Calculated properties

formula; space group; case; lab value; method; result
MoReO6; P4mm; -; -; PBEsol; "lattice constant a 5.329 Å; lattice constant c 3.806 Å; density 5.810 g/cm³; mean distance to the nearest neighbour 1.838 Å; mean distance from Re to its 5 nearest neighbours 1.862 Å"
gallium arsenide (GaAs); P3m1; phosphorus substituting for arsenic, 1 in 18; -; r2SCAN; "lattice constant a 3.982 Å; lattice constant c 6.568 Å; mean distance from the doped site to its 4 nearest neighbours 2.384 Å; change in volume per atom -0.951 %"
Ge5Sn; I-4m2; In substituting for Sn, 1 in 5; -; PBE; "lattice constant a 4.169 Å; lattice constant c 17.86 Å; mean distance from the doped site to its 4 nearest neighbours 2.621 Å; change in volume per atom -0.092 %"
TiSrGeO5; P21/c; gallium substituting for germanium, 1 in 4; -; PBEsol; "lattice constant a 6.820 Å; lattice constant b 9.075 Å; lattice constant c 7.271 Å; mean distance from the doped site to its 4 nearest neighbours 1.843 Å; change in volume per atom 1.131 %"
ZnMgO2; P3m1; gallium substituting for zinc (site 1 of 2), 25% Ga; -; PBEsol; "lattice constant a 3.290 Å; lattice constant c 10.31 Å; mean distance from the doped site to its 4 nearest neighbours 1.971 Å; change in volume per atom 1.843 %"
AgPtSr2As2; P-6m2; gold substituting for silver, 1 in 4; -; PBEsol; "lattice constant a 4.339 Å; lattice constant c 8.742 Å; mean distance from the doped site to its 3 nearest neighbours 2.515 Å; change in volume per atom 0.037 %"
TaZrTe4; P-3m1; bromine substituting for tellurium (next to 3 Zr), 25% Br; -; rev-vdW-DF2; "lattice constant a 3.718 Å; mean distance from the doped site to its 3 nearest neighbours 2.800 Å; change in volume per atom -2.596 %"
GeSi3O8; P3; -; -; PBE; "lattice constant a 5.125 Å; lattice constant c 8.788 Å; density 2.367 g/cm³; mean distance to the nearest neighbour 1.632 Å; mean distance from Si to its 4 nearest neighbours 1.625 Å"
HfMgN2; I-42d; -; -; PBE; "lattice constant a 4.850 Å; lattice constant c 9.690 Å; density 6.725 g/cm³; mean distance to the nearest neighbour 2.081 Å; shortest distance between two atoms 2.062 Å"
Cd2SSe; P-4m2; manganese substituting for cadmium, 25% Mn; -; PBEsol; "lattice constant a 4.157 Å; lattice constant c 5.858 Å; mean distance from the doped site to its 4 nearest neighbours 2.432 Å; change in volume per atom -4.413 %"
TiSiC2; P3m1; nitrogen substituting for carbon (site 8 of 8), 1 in 24; -; PBE; "lattice constant a 3.208 Å; lattice constant c 21.16 Å; mean distance from the doped site to its 4 nearest neighbours 1.990 Å; change in volume per atom -0.405 %"
Pd; Fm-3m; Cu substituting for Pd, 6.25% Cu; -; r2SCAN; "lattice constant a 3.897 Å; mean distance from the doped site to its 12 nearest neighbours 2.734 Å; change in volume per atom -1.291 %"
Pb5S3SeTe; R3m; -; -; PBEsol; "lattice constant a 4.277 Å; lattice constant c 52.34 Å"
GaAlCu2O4; P-3m1; -; -; PBE; "lattice constant a 2.948 Å; lattice constant c 11.48 Å"
Cd2HgZn2S5; R3m; Cu substituting for Zn (site 2 of 2), 1 in 8; -; r2SCAN; "lattice constant a 4.004 Å; lattice constant c 49.64 Å; mean distance from the doped site to its 4 nearest neighbours 2.355 Å; change in volume per atom -0.522 %"
TiHf3N4; Pm-3m; -; -; PBEsol; lattice constant a 4.436 Å
ZnCd5Se6; R3; indium substituting for cadmium (site 2 of 3), 1 in 10; -; PBEsol; "lattice constant a 7.396 Å; lattice constant c 20.76 Å; mean distance from the doped site to its 4 nearest neighbours 2.718 Å; change in volume per atom 1.284 %"
MgO; Fm-3m; N substituting for O, 1 in 16; -; PBEsol; "lattice constant a 4.223 Å; mean distance from the doped site to its 6 nearest neighbours 2.127 Å; change in volume per atom 0.972 %"
PbInTe2; R-3m; antimony substituting for indium, 1 in 7; -; PBE; "lattice constant a 4.534 Å; lattice constant c 22.59 Å; mean distance from the doped site to its 6 nearest neighbours 3.121 Å; change in volume per atom 0.867 %"
Ga3Al2P5; R3m; -; -; PBE; "lattice constant a 3.893 Å; lattice constant c 47.66 Å; density 3.329 g/cm³; mean distance to the nearest neighbour 2.382 Å; shortest distance between two atoms 2.380 Å"
ZnMgSSe; P3m1; -; -; PBE; "lattice constant a 4.051 Å; lattice constant c 6.576 Å; density 3.566 g/cm³; mean distance to the nearest neighbour 2.417 Å; shortest distance between two atoms 2.362 Å"
thallium gallium telluride (TlGaTe2); I4/mcm; -; a = 8.43, c = 6.858 Å (TlSe type, 298 K, X-ray powder diffraction); r2SCAN; "lattice constant a 8.591 Å; lattice constant c 6.886 Å"
Ru3Ta; Pm-3m; -; -; PBEsol; "lattice constant a 3.854 Å; density 14.04 g/cm³; mean distance to the nearest neighbour 2.725 Å; shortest distance between two atoms 2.725 Å"
SnPbSc2O6; R3; -; -; PBEsol; "lattice constant a 5.535 Å; lattice constant c 14.67 Å"